First-principles data

Crystal; Functional; Remark; Result
amorphous Zn52In33Si15 oxide; r2SCAN+rVV10; a learned potential made the glass; "density 5.572 g/cc; Young's modulus (Y) 94.124 GPa; avg. CN of cations 4.665; bond length averaged over all bonds 2.012 Å; ΔE_form -1.903 eV atom⁻¹"
amorphous Hf53La19Y19Si9 oxide; r2SCAN+rVV10; a learned potential made the glass; density 7.45 g/cc
a-Ge22Si9Sb5Te64 (at.%); r2SCAN+rVV10; a learned potential made the glass; "density 5.149 g/cc; Young's modulus (Y) 20.061 GPa; mean coordination number (MCN) 2.690; bond length averaged over all bonds 2.671 Å; ΔE_form 0.044 eV atom⁻¹"
a-In2O3–ZnO (40.8 mol% In2O3, 59.2 mol% ZnO); r2SCAN+rVV10; a learned potential made the glass; "density 6.539 g/cc; Young's modulus (Y) 108.299 GPa; avg. CN of cations 5.074; bond length averaged over all bonds 2.105 Å; ΔE_form -1.690 eV atom⁻¹"
a-(In2O3)0.188(ZnO)0.377(SnO2)0.325(Ga2O3)0.11; r2SCAN+rVV10; a learned potential made the glass; "density 6.215 g/cc; Young's modulus (Y) 111.215 GPa; avg. CN of cations 5.104; bond length averaged over all bonds 2.047 Å; ΔE_form -1.761 eV atom⁻¹"
a-(Nb2O5)0.504(TiO2)0.301(PbO)0.195; r2SCAN+rVV10; a learned potential made the glass; "density 4.735 g/cc; Young's modulus (Y) 69.741 GPa; avg. CN of cations 5.632; bond length averaged over all bonds 2.034 Å; ΔE_form -2.814 eV atom⁻¹"
a-Ge18As9Te73 (at.%); r2SCAN+rVV10; a learned potential made the glass; "density 5.452 g/cc; Young's modulus (Y) 20.468 GPa; mean coordination number (MCN) 2.561; bond length averaged over all bonds 2.694 Å; ΔE_form 0.077 eV atom⁻¹"
amorphous La70Al15Zr10Hf5 oxide; r2SCAN+rVV10; a learned potential made the glass; density 6.02 g/cc